First-principles data

At the DFT-PBEsol level, Mn$_2$SeTe (space group P3m1, trigonal) (in the unit cell of Cd$_2$SeTe) shows an elastic constant C44 of 12.73 GPa, a largest spin moment on one atom of 4.549 μB, a Poisson's ratio (Hill average) of 0.287, a longitudinal speed of sound in a polycrystal of 3.322 km/s, a transverse speed of sound in a polycrystal of 1.816 km/s and an elastic Debye temperature of 191.7 K.